First-principles data

| Formula | System | Theory | Remark | Result |
|---|---|---|---|---|
| parallel bilayer of boron phosphide on MoS2 sliding from AbA Bc to AbA Ca stacking | stacking listed bottom to top, anions in uppercase, layers strained to a common in-plane lattice constant | optB86b-vdW | not checked against measurements; sensitive to the choice of valence shells | interlayer binding energy (in AbA Bc stacking) 25.40 meV/Å² |
| single gas-phase pair of neutral Na and Hf atoms | lowest state identified, spin-unrestricted SCF | scalar-relativistic r²SCAN | - | ⟨S²⟩ at 1.2 Å 3.83; ⟨S²⟩ at 1.3 Å 3.85; ⟨S²⟩ at 1.4 Å 3.78; ⟨S²⟩ at 1.5 Å 3.78; ⟨S²⟩ at 1.6 Å 3.78; ⟨S²⟩ at 1.8 Å 3.79 |
| amorphous HfO2 | reaction Hf-O + H2 → Hf-H + H-O of one molecule with one Hf-O bond, at one 2.2 Å bond picked as typical, with the attacked Hf bonded to 8 O, and the leaving O to 3 Hf at angles of 103° and 144° to the bond, at the transition state | r²SCAN+rVV10 | a learned potential made the glass; other bonds change too; the attacked bond doesn't fully break; a higher saddle may lie on the way | separation between the Hf under attack and the departing O 2.40 Å; Hf–H distance (attacked atom to the molecule's attacking atom) 2.16 Å; distance between the molecule's attacking and transferred hydrogen atoms 1.04 Å; interatomic distance between the departing O and the migrating H 1.16 Å |
| dissociative (e,2e) reaction of gas-phase InF(NH2) leading to neutral In(NH2) and the F⁺ ion | - | B2GP-PLYP-D3(BJ)//ωB97X-D3(BJ) | not checked against measurements | thermochemical onset at 0 K 20.41 eV |